Simulation summary

## monoclinic HfO2 in P21/c, interstitial Fe, charge +3, spin 3/2, about Ci symmetry, nucleus: Hf with 7 O at 2.04 to 2.29 Å, 3.8 Å from the atom with the most spin, mean of 2 alike
DD-PBE0 on HSE06 geometries results
local spin population from Voronoi analysis: 0.002 electrons

## Si, Ti at a substitutional site (Ti_Si), charge -1, spin 1/2, about D2d symmetry, nucleus: Si with 4 Si at 2.34 to 2.36 Å, 3.87 Å from the atom with the most spin, mean of 4 alike
hybrid DFT (HSE06) results
remark: sensitive to the k-mesh
local spin population from Voronoi analysis: -0.001 electrons

## 4H-SiC in P63mc, interstitial Ni, 4H polytype, charge +2, spin 1, about C3v symmetry, nucleus: Si with 4 C at 1.79 to 1.98 Å and 1 Ni at 2.15 Å, 2.15 Å from the atom with the most spin, mean of 3 alike
DD-PBE0 on HSE06 geometries results
local spin population from Voronoi analysis: 0.015 electrons

## α-quartz O2Si in P3221, no. 154, N dopant on an O site next to an Al dopant on a Si site (N_O–Al_Si), charge +1, spin 1/2, about C1 symmetry, nucleus: Si with 4 O at 1.59 to 1.65 Å, 4.19 Å from the atom with the most spin
r2SCAN on HSE06 geometries results
local spin population from Voronoi analysis: 0.002 electrons

## beta-N4Si3 in P63/m, no. 176, Ga dopant on a Si site (Ga_Si), charge 0, spin 1/2, about Cs symmetry, nucleus: Si with 4 N at 1.72 to 1.77 Å, 1.77 Å from the atom with the most spin, mean of 2 alike
DD-PBE0 on HSE06 geometries results
local spin population from Voronoi analysis: 0.001 electrons